MS1 predicts that Ag4Cu in I4/mmm has a density of states within about 0.4 eV of the Fermi level of 0.255 states/eV per atom.

HSEsol gives zirconium platinum germanide (ZrPtGe) in Pnma a density of states within about 0.4 eV of the Fermi level of 0.145 states/eV per atom.

DFT-r2SCAN predicts that intermetallic Co₆CuPd in Pmm2 has a density of states within about 0.4 eV of the Fermi level of 0.786 states/eV per atom, a spin polarisation near the Fermi level of -67.07 %, a largest spin moment on one atom of 1.910 μB and an energy of mixing from Co3Cu and Co3Pd in the P-6m2 structure of -12.59 meV/atom.

DFT-PBEsol predicts that intermetallic Ni₂AuIn₂ in P4/mbm has a density of states within about 0.4 eV of the Fermi level of 0.508 states/eV per atom.

N12 gives cobalt nickel silicide (Co₄NiSi₅) in P4/m a density of states within about 0.4 eV of the Fermi level of 0.696 states/eV per atom, a spin polarisation near the Fermi level of -11.85 % and a largest spin moment on one atom of 0.190 μB.

r2SCAN+D3(BJ) gives intermetallic La₃Zn₂Sn₂ in Immm a density of states within about 0.4 eV of the Fermi level of 0.764 states/eV per atom.

DFT-r2SCAN gives Pd_Pt in intermetallic Sr₆PtNi in P3̄1c (on 1 of 4 sublattice sites) a density of states within about 0.4 eV of the Fermi level of 0.644 states/eV per atom.

DFT (LDA) predicts that Y_V in V₂GaC MAX phase (25% Y doping) (remark: doubtful: the average over energy may be far from the value at the Fermi level itself, and can even change the other way) has a density of states within about 0.4 eV of the Fermi level of 0.589 states/eV per atom.

DFT-PBEsol gives CrCdO₆I in P312 (remark: not the ground state; doubtful: the moment doesn't fit the electron count, so bands are partly filled on this k-mesh) a density of states within about 0.4 eV of the Fermi level of 0.293 states/eV per atom, a spin polarisation near the Fermi level of 80.78 % and a largest spin moment on one atom of 2.263 μB.

DFT-PBEsol gives NbPtGe in P21/m a density of states within about 0.4 eV of the Fermi level of 0.635 states/eV per atom.

DFT-PBEsol gives eta-AuSn4 in Ccce a density of states within about 0.4 eV of the Fermi level of 0.409 states/eV per atom.

HISS predicts that Ge_Ga in intermetallic TaRuRhGa in I4̄m2 (on 1 of 8 sublattice sites) has a density of states within about 0.4 eV of the Fermi level of 0.213 states/eV per atom.

DFT-PBEsol predicts that Si_C⁰ (site 1 of 2) in Si₆C in R3m (simulation box of 42 atoms) has a density of states within about 0.4 eV of the Fermi level of 0.113 states/eV per atom.

DFT-r2SCAN gives intermetallic Zr₆Fe₃Al₈Ni in C2 (near configuration) (remark: not the ground state) a density of states within about 0.4 eV of the Fermi level of 0.758 states/eV per atom, a spin polarisation near the Fermi level of -2.99 %, a net spin moment of the cell of 7.624 μB and a largest spin moment on one atom of 2.572 μB.

DFT-HSE06 gives Ag9Ge2O8I in C2/m a density of states within about 0.4 eV of the Fermi level of 0.033 states/eV per atom.

DFT-HSE06 predicts that a neutral V-on-Hf antisite in Hf2V3Rh in R-3m (24-atom cell) has a density of states within about 0.4 eV of the Fermi level of 0.518 states/eV per atom.